Simulation summary

According to rev-vdW-DF2, outward diffusion of P at the Al-terminated γ-TiAl(110) surface (indices of the four-atom cell, 1.5 P atoms/nm², from its most stable site up to 2.15 Å deep to that on the surface) (remark: not checked against measurements; the saddle leads to a state with a displaced host atom; not the effective barrier, as the route passes a lower minimum that would trap the atom) has an energy of the saddle point relative to the starting site (without zero-point energy) of 0.34 eV.
At the r²SCAN+rVV10 on rescaled rev-vdW-DF2 geometries level, S diffusion into the Al/Ru-terminated RuAl(110) surface (1.3 S/nm², most stable site at depth ≤ 2.15 Å → most stable site at 2.15–4.3 Å depth) (remark: not checked against measurements; the slab may have a lower magnetic state; metastable, as a structure with a displaced host atom lies over 1 eV lower; the saddle leads to a state with a displaced host atom; not the effective barrier, as the route passes a lower minimum that would trap the atom) shows an energy of the saddle point relative to the starting site (without zero-point energy) of 0.14 eV.
At the BEEF-vdW on rescaled rev-vdW-DF2 geometries level, outward F migration at the mixed Ru/Si termination of CsCl-type RuSi(110) (9.6 F/nm² adlayer (7 per cell), initial state: weakest-bound atom at its most stable site up to 2.15 Å deep, final state: at its most stable surface site, others adsorbed throughout) (remark: not checked against measurements; a host atom moved far off its site; metastable, as a structure with a displaced host atom lies over 1 eV lower; the saddle leads to a state with a displaced host atom; not the effective barrier, as the route passes a lower minimum that would trap the atom) shows an energy of the saddle point relative to the starting site (without zero-point energy) of 0.21 eV.
At the BEEF-vdW on rescaled rev-vdW-DF2 geometries level, outward diffusion of H at the N-terminated ε-TaN(10-11) surface (9.5 H/nm² adlayer (8 per cell), initial state: weakest-bound atom at its most stable site up to 2.15 Å deep, final state: at its most stable surface site, others adsorbed throughout) (remark: not checked against measurements; the highest saddle may be that of a move along the surface; the saddle leads to a state with another adatom moved; not the effective barrier, as the route passes a lower minimum that would trap the atom) shows an energy of the saddle point relative to the starting site (without zero-point energy) of 1.37 eV.
According to r²SCAN+rVV10 on rescaled rev-vdW-DF2 geometries, outward S diffusion at ScSi(010) (Sc-terminated) (b > a > c, S at 1.7 atoms nm⁻², initial state the most stable site ≤ 2.15 Å deep, final state the most stable surface site) (remark: not checked against measurements; run without spin, though it may be magnetic; metastable, as a structure with a displaced host atom lies over 1 eV lower; a whole plane shifted sideways, so it may depend on the slab's size; a lower route may have been missed; the saddle leads to a state with a displaced host atom; not the effective barrier, as the route passes a lower minimum that would trap the atom) has an energy of the saddle point relative to the starting site (without zero-point energy) of 0.02 eV.